r²SCAN run on La2Pt2CuAuZn4 in P21/m, 2 + 2 superlattice finished: average DOS within approximately ±0.4 eV of the Fermi level = 0.528 states/eV per atom
TM run on Sc4Au2TlCd in P4/mmm, 1 + 1 superlattice finished: average DOS within approximately ±0.4 eV of the Fermi level = 0.901 states/eV per atom
r²SCAN run on NbZn2Tl in P4/mmm finished: average DOS within approximately ±0.4 eV of the Fermi level = 0.257 states/eV per atom
PBEsol run on Mn2FePb3 in Cmmm finished: average DOS within approximately ±0.4 eV of the Fermi level = 0.688 states/eV per atom, spin polarization ratio near the Fermi energy = -11.98 %, largest local spin magnetic moment μ_spin = 2.520 μB
BLYP run on MnMoCo2Ni4 in P4/mmm, 1 + 1 superlattice finished: average DOS within approximately ±0.4 eV of the Fermi level = 0.969 states/eV per atom, spin polarization ratio near the Fermi energy = 5.10 %, largest local spin magnetic moment μ_spin = 2.991 μB
v2-sregTM run on CoCuNiSi3 in R3m finished: average DOS within approximately ±0.4 eV of the Fermi level = 0.463 states/eV per atom
optB88-vdW run on Zr2Cu2SnSiP2 in P-4m2 finished: average DOS within approximately ±0.4 eV of the Fermi level = 0.201 states/eV per atom
PBEsol run on NbCoGe in Pnma finished: average DOS within approximately ±0.4 eV of the Fermi level = 0.612 states/eV per atom
PBEsol run on VWB4 in Pmma, 2 + 2 superlattice finished: average DOS within approximately ±0.4 eV of the Fermi level = 0.449 states/eV per atom, polycrystalline shear modulus in the Voigt-Reuss-Hill approximation = 191.3 GPa, isotropic Young's modulus in the Voigt–Reuss–Hill (VRH) scheme = 478.5 GPa, ν (Hill average) = 0.251, longitudinal sound speed in the polycrystalline material = 7.833 km s⁻¹, transverse elastic wave velocity in the polycrystal = 4.518 km s⁻¹
PBEsol run on Y6AsPTe4 in P2/m, 1 + 1 superlattice finished: average DOS within approximately ±0.4 eV of the Fermi level = 0.478 states/eV per atom
PBEsol run on A15 Nb3Pt in Pm-3n finished: average DOS within approximately ±0.4 eV of the Fermi level = 1.083 states/eV per atom
r²SCAN run on Nb2Co3Si in P63/mmc finished: average DOS within approximately ±0.4 eV of the Fermi level = 1.050 states/eV per atom
PBEsol run on BaPdRuSiGe in C222, 1 + 1 superlattice finished: average DOS within approximately ±0.4 eV of the Fermi level = 0.397 states/eV per atom
PBEsol run on ScHf2P in Cmcm finished: average DOS within approximately ±0.4 eV of the Fermi level = 0.811 states/eV per atom
mBEEF run on ScTe in P63/mmc finished: average DOS within approximately ±0.4 eV of the Fermi level = 0.684 states/eV per atom
PBEsol run on Ca2Cu2BiSb in P-4m2, 2 + 2 superlattice finished: average DOS within approximately ±0.4 eV of the Fermi level = 0.076 states/eV per atom
v2-sregTM run on CeGdNiZn3 in Pmm2, 1 + 1 superlattice finished: average DOS within approximately ±0.4 eV of the Fermi level = 1.331 states/eV per atom, spin polarization ratio near the Fermi energy = 21.49 %, largest local spin magnetic moment μ_spin = 6.868 μB
PBEsol run on LaFeAl3 in Pm-3m finished: average DOS within approximately ±0.4 eV of the Fermi level = 0.364 states/eV per atom, polycrystalline shear modulus in the Voigt-Reuss-Hill approximation = 69.26 GPa, isotropic Young's modulus in the Voigt–Reuss–Hill (VRH) scheme = 166.8 GPa, elastic tensor component C11 = 238.9 GPa, elastic tensor component C12 = 21.52 GPa, elastic tensor component C44 = 50.80 GPa
LDA run on Pd3Pb in Pm-3m finished: average DOS within approximately ±0.4 eV of the Fermi level = 0.469 states/eV per atom
rMS-RPBEl run on K2TiCl5 in P4/mmm finished: average DOS within approximately ±0.4 eV of the Fermi level = 0.254 states/eV per atom, spin polarization ratio near the Fermi energy = 100 %, largest local spin magnetic moment μ_spin = 0.883 μB
PBEsol run on Nb5Cr in Cmmm finished: average DOS within approximately ±0.4 eV of the Fermi level = 1.248 states/eV per atom
MS1 run on V2IrRh in Cmmm, 2 + 2 superlattice finished: average DOS within approximately ±0.4 eV of the Fermi level = 0.633 states/eV per atom
LDA run on YPdAsP in P4/nmm finished: average DOS within approximately ±0.4 eV of the Fermi level = 0.667 states/eV per atom
PBEsol run on Ti3Hf in P63/mmc finished: average DOS within approximately ±0.4 eV of the Fermi level = 1.244 states/eV per atom
HSE06 run on Ba2Cu2BiAs in P-3m1, 2 + 2 superlattice finished: average DOS within approximately ±0.4 eV of the Fermi level = 0.140 states/eV per atom
r²SCAN run on Cr2HfZrTa2C6 in Pmn21, 2 + 2 superlattice (remark: not the ground state) finished: average DOS within approximately ±0.4 eV of the Fermi level = 0.270 states/eV per atom, spin polarization ratio near the Fermi energy = 38.51 %, largest local spin magnetic moment μ_spin = 2.482 μB
BEEF-vdW run on HgRu2P in Cmcm finished: average DOS within approximately ±0.4 eV of the Fermi level = 0.704 states/eV per atom
r²SCAN run on Zr6Ge2N in P-31m finished: average DOS within approximately ±0.4 eV of the Fermi level = 0.761 states/eV per atom
WC run on SrAuSnPb in Amm2, 1 + 1 superlattice finished: average DOS within approximately ±0.4 eV of the Fermi level = 0.384 states/eV per atom
MVS run on NbRu3 in P63/mmc finished: average DOS within approximately ±0.4 eV of the Fermi level = 1.141 states/eV per atom
r²SCAN-L run on YAgSi in P63/mmc finished: average DOS within approximately ±0.4 eV of the Fermi level = 0.378 states/eV per atom
r²SCAN run on Nb2NiRu in P4/mmm, 1 + 1 superlattice finished: average DOS within approximately ±0.4 eV of the Fermi level = 0.884 states/eV per atom